Simulation summary

With rev-vdW-DF2, we obtain for transfer of NO from adsorbed Mo(NO) to the Mo(321) surface, leaving a Mo adatom a molybdenum-oxygen distance in the activated complex (bond being broken) of 3.49 Å, a transition-state imaginary-mode wavenumber with immobile slab atoms, sign dropped of 110 cm⁻¹, a net atomic Bader charges summed over the adsorbate in the transition state of -1.33 e and a ΔZPE‡ (forward) of 0.00 eV.